Calculated properties

HSE06 run on 4H-SiC, native C interstitial neighboring a Sc atom occupying a Si lattice site, energetically preferred configuration in each charge state (remark: not checked against measurements) finished: change in defect formation energy at -1.5% volumetric strain under hydrostatic deformation, charge state 0 = 427 meV, change in defect formation energy at +1.5% volumetric strain under hydrostatic deformation, charge state 0 = -418 meV, strain-induced shift in formation energy under -2% in-plane biaxial strain on (001), charge state q = 0 = 1459 meV, strain-induced shift in formation energy under +2% in-plane biaxial strain on (001), charge state q = 0 = -1404 meV, formation energy at -1% strain under [100] uniaxial stress relative to the unstrained crystal, charge state 0, energetically most favourable orientation = 183 meV, formation energy at +1% strain under [100] uniaxial stress relative to the unstrained crystal, charge state 0, energetically most favourable orientation = -341 meV
r²SCAN run on self-trapped holes (a peroxide at charge +2) in amorphous Ga-Zn oxide (Ga:Zn = 1:5), within a few Å of an O site at the valence band maximum, originally coordinated to four Zn atoms at 1.90, 1.98, 1.98 and 2.01 Å (remark: a learned potential made the glass; not checked against measurements, and a related check on crystals missed; a single hole may be bound too weakly; one site in one model; includes a lasting rearrangement of the glass; the holes would rather be in the valence band) finished: (+2/+1) level's depth below the conduction band minimum = 1.43 eV, (+1/0) level's depth below the conduction band minimum = 1.49 eV, (+2/+1) level relative to the valence band maximum = -0.08 eV, (+1/0) level relative to the valence band maximum = -0.14 eV
HSE06 on r2SCAN geometries run on amorphous mixed oxide of indium, gallium and zinc in the atomic proportions 1:4:1, O atom (bonded to 3 In; 2.74 Å from the defect) at interstitial H (charge +1; as a hydroxyl; nearest metals Ga at 2.2 Å, Zn at 2.4 Å, Ga at 2.7 Å, In at 2.8 Å and In at 2.9 Å) (remark: such values missed their lab check; a learned potential made the glass) finished: ¹⁷O quadrupole coupling C_Q (eQV_zz/h) = 6.01 MHz
r2SCAN+rVV10 run on La-doped polar orthorhombic ZrO2 (Pca2₁) with La on 6.25% of cation sites and charge-compensating vacancies on 1.56% of O sites, (001) thin film, +1% epitaxial strain, one Zr30La2O63 SQS supercell, lowest unconstrained path found for ferroelectric switching of 32 f.u. (remark: not checked against measurements) finished: energy barrier for polarization reversal = 20.2 meV per formula unit
LDA run on w-ZnO:Co with Co at 33.3% of cation sites, zero pressure, one Zn32Co16O48 SQS (remark: not checked against measurements; an electronic state is unsure) finished: lattice parameter a = 3.161 Å, lattice constant c = 5.123 Å
r2SCAN+rVV10//rev-vdW-DF2 run on Al(CH3)3 adsorbed on Al/Rh-terminated RhAl(110) precovered with 5.9 Cl per nm², 1.01 nm² cell (remark: the same calculation in rev-vdW-DF2 missed its lab check on clean surfaces; the layer rearranges into a higher form than its reference, and a lower one may exist) finished: adsorption energy (negative values indicate binding) = -1.16 eV, ΔE_ads relative to the clean surface (positive = weaker adsorption) = 0.51 eV
RPBE//rev-vdW-DF2 run on CoH(PF3)4 adsorbed on the Si-terminated CoSi2(111) surface pre-covered by 6.1 Co nm⁻², slab cell with a surface area of 1.49 nm² (remark: the same calculation in rev-vdW-DF2 missed its lab check on clean surfaces; an adsorbed state may be short-lived) finished: adsorption energy (negative values indicate binding) = 0.35 eV
optB88-vdW//rev-vdW-DF2 run on the reaction CH3CH(CH3)OH* → CH3C(CH3)OH* + H* on Mo(110) precovered with 2.3 (Cp) per nm², 1.75 nm² cell (remark: the same calculation in rev-vdW-DF2 missed its lab check on clean surfaces' barriers; the clean surface's cell may differ in width) finished: ΔE_a,app (covered − clean), with gas-phase reference states = 0.23 eV
r²SCAN run on amorphous Ga-Zn-O with Ga:Zn = 2:1, H atom (of a hydroxyl; nearest O at 1.053 and 1.44 Å; its O has Ga at 1.85 Å (which has 4 O), Ga at 1.87 Å (4 O)) at interstitial H (charge +1; as a hydroxyl; nearest metals Ga at 2.2 Å, Ga at 2.4 Å, Ga at 2.6 Å, Ga at 3.1 Å and Zn at 3.3 Å) (remark: such values missed their lab check, which had only other elements; a learned potential made the glass) finished: ²H quadrupole coupling C_Q (eQV_zz/h) = 0.106 MHz, asymmetry parameter η of the electric field gradient tensor = 0.19
PBEsol on rescaled r2SCAN geometries run on Ta4N5 (I4/m), H bound to the Ta vacancy, hydrogen absorbed from gaseous H2 at a site bordered by 1 N, counting the cost of creating the vacancy by moving one Ta to its elemental phase (remark: not checked against measurements) finished: dissolution energy neglecting zero-point vibrations = 2.97 eV, energy of solution corrected for zero-point vibrations using r2SCAN frequencies = 3.14 eV
r2SCAN+rVV10//rev-vdW-DF2 run on H2O* + O* → 2 OH* on Ru(10-15) with 8.9 O·nm⁻² preadsorbed, slab cell with a surface area of 1.35 nm² (remark: not checked against measurements; the layer rearranges into a higher form than its reference, and a lower one may exist; the search may have missed a lower arrangement of the layer) finished: reaction energy for separately adsorbed reactants and products = -0.24 eV
HSE06 run on a-In-Sn-Zn-O (In:Sn:Zn = 4:1:1) containing an H_i defect, N = 150 atoms, sample 3, E_F − E_CBM = 0, with respect to ½H2 (remark: a learned potential made the glass; not checked against measurements) finished: ΔE_f of the most stable configuration among the sites, q = +1 = -1.77 eV, energy of formation at the most favourable site (charge -1, only the hydride included at -1) = 1.08 eV
DD-PBE0 on HSE06 geometries run on α-Al2O3, Na atom occupying an Al lattice site, charge -1, spin 1/2, about C1 symmetry, nucleus: Al with 6 O at 1.86 to 1.97 Å, 2.92 Å from the atom with the most spin finished: e²qQ/h of ²⁷Al = 1.33 MHz, net spin within the atom's Voronoi cell = -0.003 electrons
r2SCAN on r2SCAN+rVV10 geometries run on clean GaN(10-10), reacted AlEt3 (split into C2H5Al (on Ga and N) and 2 × C2H5 (on Ga)), adsorbate coverage of 1.01 per nm² (remark: other products may be lower) finished: adsorption-induced vacuum level shift ΔE_vac (relative to the surface without adsorbate) = -0.54 eV
r2SCAN-D4/SMD//B3LYP-D4 run on aqueous cleavage of the Si-Si bond of SiF3-SiF3 (a cluster model of silicon) by F⁻, microsolvated by 3 extra waters, 1 mol/L etchant, associative route (remark: this method missed its lab check; no saddle was found, so a constrained structure stands in for it) finished: Gibbs free energy of the first transition state (Si-O bond formation and H transfer) relative to the separated reactants at 25 °C = 12.9 kJ mol⁻¹
rev-vdW-DF2//r2SCAN+rVV10 run on clean GaSb(110) surface, etch step *Ga + *SbH2 + HBr(g) → *Ga-Br + SbH3(g) (HBr turning SbH2 into SbH3; once the site has reacted with 2 HBr), A_cell = 1.58 nm² (remark: not checked against measurements) finished: reactant adsorption energy (negative if bound) = -0.50 eV, energy of reaction for infinitely separated reactants and products = 0.42 eV, ΔE_rxn (separated reactants → separated products, best site found) = -0.49 eV, energy of reaction from infinitely separated reactants to surface-bound products prior to desorption = -0.21 eV
ωB97M-V//r2SCAN+rVV10 run on bare monoclinic ZrO2(-111), reaction Zr* + 4 iPrOH(g) → Zr vacancy holding 4 H + Zr(OiPr)4(g) at a top Zr atom (originally bonded to 6 O), 1.33 nm² cell (remark: r2SCAN+rVV10 missed its lab check on which materials etch; the last uptake includes an O atom's return to its site) finished: overall reaction energy per atom removed = -0.57 eV
HISS run on α-quartz SiO2 (P3221), C on Si's site next to a vacancy of O, net spin 1 μB at charge +1 and 0 μB at charge 0, in a metastable form at charge 0 (remark: one charge is never the lowest (negative U); one vibration describes it poorly; such values missed their lab check) finished: Huang–Rhys factor for lattice relaxation after the charge-state change 0 → +1, evaluated in charge state +1 = 160, effective phonon frequency ħΩ for charge state +1 in the +1/0 configuration coordinate diagram = 21 meV, Huang–Rhys factor for lattice relaxation after the charge-state change +1 → 0, evaluated in charge state 0 = 82, effective phonon frequency ħΩ for charge state 0 in the +1/0 configuration coordinate diagram = 36 meV, emission bandwidth at 0 K for electron capture by a center of charge +1 = 0.50 eV
rev-vdW-DF2 run on pristine Cu(110), ordered monolayer of the carboxylic acid C9H18O2 (R-COOH → RCOO* + ½ H2, R = octyl), surface density 5.58 molecules per nm², 1 in each cell (remark: this kind of calculation missed its lab check; such changes were mostly too negative; a thicker slab binds a little more weakly) finished: WF shift vs. uncoated substrate = -0.12 eV
BEEF-vdW on rescaled rev-vdW-DF2 geometries run on nitrogen interstitial in the subsurface region of NbSi2(10-12) (Si-terminated), least tightly bound of 10 adsorbed N per cell (9.8 per nm²), incorporated at its most favorable site 2.15 to 4.3 Å into the slab, with the others kept on the surface (remark: the same calculation in rev-vdW-DF2 missed its lab check on pure metals; the layer reconstructs the surface, and other reconstructions may be lower) finished: energy relative to adsorbed N = 1.14 eV
HSE06 run on monoclinic ZrO2 (P2_1/c), Pt atom occupying a Zr lattice site, net spin moment: 0 μB for charge -2, 1 μB for charge -3 (remark: one charge is never the lowest (negative U); from an extrapolated curve; such values missed their lab check) finished: Franck–Condon relaxation energy in charge state -3 after a vertical transition from charge state -2 = 1.19 eV, Huang–Rhys factor for lattice relaxation after the charge-state change -2 → -3, evaluated in charge state -3 = 28
HSE06 on r2SCAN+rVV10 geometries run on noncentrosymmetric orthorhombic Pca2₁ polymorph of Hf0.5Zr0.5O2, biaxially strained (+2%) (011) film, single Hf16Zr16O64 SQS, coherent polarization reversal through the tetragonal structure (remark: the tetragonal structure is distorted) finished: calculated band gap (at the transition state) = 6.0 eV
DLPNO-CCSD(T)/CBS//B3LYP-D4 plus ωB97M-V/SMD solvation run on Si–Si bond scission by HF2⁻ in water for the silicon model cluster Si(SiH3)F2–SiH3, microsolvated by 2 extra waters, 1 mol/L etchant, associative route (remark: this method missed its lab check) finished: Gibbs free energy of the reactant complex relative to the separated reactants at 25 °C = 26.8 kJ mol⁻¹, free energy of intermediate 1 (adduct) at 25 °C with respect to the separated reactants = 2.4 kJ mol⁻¹, ΔG_TS2 (Si-Si breaking, T = 25 °C, relative to the free reactants) = 64.2 kJ mol⁻¹, second-intermediate free energy referenced to the free reactants (bond broken, entering group bonded to the centre, 25 °C) = 57.6 kJ mol⁻¹, ΔG of the product complex vs. separated reactants (25 °C) = -140.3 kJ mol⁻¹
r2SCAN+rVV10 on r2SCAN geometries run on MoSi2 (I4/mmm), cleavage through a sheet of F on Si sites in the (001) plane, C11b structure, 2.44 F per nm² or 1 per 4 primitive cells of the plane, neutral cell, cut between atomic planes 1.33 Å apart, with Si outermost on both sides (remark: not checked against measurements) finished: change in the work of rigid separation from the pure host value, per fluorine atom = -2.28 eV, critical stress σ_c for rigid cleavage, estimated at the r²SCAN peak-stress opening = 31.5 GPa, relative change in maximum cleavage stress with respect to the pristine crystal, estimated at the separation where the r²SCAN traction peaks = -13.3 %